Calculated properties

Crystal  Space group  Method  Remark  Energy of mixing from YSc3O6 and YLu3O6 in the R3 structure [meV/atom]
YLuSc2O6  R3  HSEsol  doubtful: it includes the strain energy of another functional's geometry  12.81